crystal & functional & remark & result \\
\hline
GaAs/In0.1875Al0.8125As0.8125P0.1875 heterostructure, pseudomorphic on GaAs(110) & HSE06 with spin–orbit coupling & - & electron barrier from the first layer into the second 0.119 eV; hole barrier from the first layer into the second 0.451 eV; computed first layer's gap 1.304 eV; computed second layer's gap 1.874 eV \\
InP/In0.25Al0.625Ga0.125As heterostructure, pseudomorphic on InP(110) & HSE06 with spin–orbit coupling & - & electron barrier from the first layer into the second 0.294 eV; hole barrier from the first layer into the second -0.205 eV; computed first layer's gap 1.384 eV; computed second layer's gap 1.473 eV \\
GaP0.5625As0.4375/Al0.1875Ga0.8125As0.875P0.125 heterostructure, pseudomorphic on AlP0.875Sb0.125(110) & HSE06 with spin–orbit coupling & - & electron barrier from the first layer into the second -0.062 eV; hole barrier from the first layer into the second -0.180 eV; computed first layer's gap 1.999 eV; computed second layer's gap 1.758 eV \\
Al0.5625In0.4375P/In0.25Al0.25Ga0.5As heterostructure, pseudomorphic on GaAs(110) & HSE06 with spin–orbit coupling & - & electron barrier from the first layer into the second -0.010 eV; hole barrier from the first layer into the second -0.790 eV; computed first layer's gap 2.196 eV; computed second layer's gap 1.396 eV \\
β-In0.25Al0.75GaO3/β-Ga1.75Al0.25O3 heterostructure, pseudomorphic on β-In0.25Al0.75GaO3(010) & a dielectric-dependent hybrid with spin–orbit coupling & - & electron barrier from the first layer into the second -0.251 eV; computed first layer's gap 5.548 eV; computed second layer's gap 5.261 eV \\
Al0.875In0.125P/GaAs heterostructure, pseudomorphic on GaAs(001) & HSE06 with spin–orbit coupling & - & electron barrier from the first layer into the second 0.202 eV; hole barrier from the first layer into the second -0.847 eV; computed first layer's gap 1.949 eV; computed second layer's gap 1.304 eV \\
In0.75Al0.25As0.625P0.375/InP heterostructure, pseudomorphic on InP(001) & HSE06 with spin–orbit coupling & - & electron barrier from the first layer into the second -0.042 eV; hole barrier from the first layer into the second 0.192 eV; computed first layer's gap 1.234 eV; computed second layer's gap 1.384 eV \\
β-Ga2O3/β-Al1.25In0.25Ga0.5O3 heterostructure, pseudomorphic on β-Al1.25In0.25Ga0.5O3(001) & a dielectric-dependent hybrid with spin–orbit coupling & - & electron barrier from the first layer into the second 0.650 eV; computed first layer's gap 5.149 eV; computed second layer's gap 5.997 eV \\
β-Ga1.75Al0.25O3/β-Ga1.75In0.25O3 heterostructure, pseudomorphic on β-Ga1.75In0.25O3(010) & a dielectric-dependent hybrid with spin–orbit coupling & - & electron barrier from the first layer into the second -0.403 eV; computed first layer's gap 5.046 eV; computed second layer's gap 4.747 eV \\
Al0.6875Ga0.3125As0.75Sb0.25/In0.25Ga0.75As0.625Sb0.375 heterostructure, pseudomorphic on InP(001) & HSE06 with spin–orbit coupling & - & electron barrier from the first layer into the second -0.566 eV; hole barrier from the first layer into the second -0.435 eV; computed first layer's gap 1.497 eV; computed second layer's gap 0.496 eV \\
In0.875Ga0.125As0.625Sb0.375/In0.5Al0.5Sb on InP0.375Sb0.625(001) & HSE06 with spin–orbit coupling & a layer has next to no gap & electron barrier from the first layer into the second 1.140 eV; hole barrier from the first layer into the second -0.021 eV; computed first layer's gap -0.084 eV; computed second layer's gap 1.035 eV \\
Al0.125In0.875P/InP0.9375As0.0625 heterostructure, pseudomorphic on InP(110) & HSE06 with spin–orbit coupling & - & electron barrier from the first layer into the second -0.148 eV; hole barrier from the first layer into the second -0.076 eV; computed first layer's gap 1.537 eV; computed second layer's gap 1.313 eV \\